HSE06 on r²SCAN geometries predicts that interstitial Mg at the 30° Shockley partial in Si (Fd-3m, no. 227) (Burgers vector 1/6⟨112⟩, line along ⟨110⟩, glide plane (111), core structure: glide set, with its core atoms paired along the line, one defect per 15.4 Å of line) (remark: the same calculation in r2SCAN missed its lab check) has a defect–dislocation interaction energy, attraction counted as positive, Fermi energy 0.16 eV above the valence band edge of 0.94 eV and a defect–dislocation interaction energy, attraction counted as positive, Fermi energy 1.11 eV above the valence band edge of 1.57 eV.